r²SCAN gives an In atom (neighbours O at 2.12, 2.12, 2.18 and 2.30 Å; nearest metal Zn at 3.00 Å; 2.17 Å from the defect) with the most spin in its sphere at an O vacancy (charge +1; the missing O was bonded to 1 In and 3 Zn; nearest metals In at 2.2 Å, Zn at 2.4 Å, Zn at 2.5 Å, Zn at 2.6 Å and Zn at 3.3 Å) in amorphous In-Zn oxide (In:Zn = 1:2) (remark: not checked against measurements; a learned potential made the glass; the structure isn't a minimum in HSE06; it may ionize in a larger cell; this method's Ga and In couplings were 30 to 70% too small in two measured radicals; the isotropic part lacks core polarization; this form is never the stable one in HSE06) a ¹¹⁵In hyperfine tensor average (A_xx + A_yy + A_zz)/3 of 3582 MHz, a ¹¹⁵In hyperfine interaction along the principal axis of weakest coupling of 3501 MHz, a ¹¹⁵In HFCC (intermediate-magnitude principal component) of 3505 MHz and a ¹¹⁵In HFCC (largest-magnitude principal component) of 3739 MHz.